1. a-InGaZnO₄ (cooling rate 3 K/ps), O atom (bonded to 2 In and 1 Ga; 3.09 Å from the defect) at an O vacancy holding one H (charge +1; as H on metal; the missing O was bonded to 3 Ga; nearest metals Ga at 1.6 Å, Ga at 2.1 Å, Ga at 2.7 Å, Ga at 2.8 Å and In at 3.3 Å): r2SCAN (remark: not checked against measurements; a learned potential made the glass; includes a lasting rearrangement of the glass; without the cell's charged background, about 0.2 eV higher per unit of positive charge; with the core hole its sign may differ) initial-state O 1s binding-energy shift (relative to its element's mean in the defect-free film) -0.81 eV, initial-state O 1s binding-energy shift (relative to the same atom without the defect) 0.05 eV